Simulation summary

Task: estimate the r²SCAN result for Pd₆CuIn₅ in Immm.
Answer: formation enthalpy -0.5 eV per atom

Q: What does r²SCAN give for Ca₃Zn₄Sn₂ in C2/m?
A: The formation enthalpy is -0.5 eV per atom.

Q: What does r²SCAN give for Nb₂NiRh₃ in Cmmm?
A: The Nb 4d orbital occupancy per atom is 4.1, the occupied Nb 4d band centre relative to E_F is -3.44 eV, the Ni 3d orbital occupancy per atom is 8.8, the occupied Ni 3d band centre relative to E_F is -2.32 eV, the Rh 4d orbital occupancy per atom is 8.2 and the occupied Rh 4d band centre relative to E_F is -3.46 eV.

Task: estimate the r2SCAN+rVV10 result for Y₃BiTe₂ in Immm.
Answer: minimum yttrium–tellurium bond distance d_min 3.09 Å and minimum yttrium–bismuth bond distance d_min 3.10 Å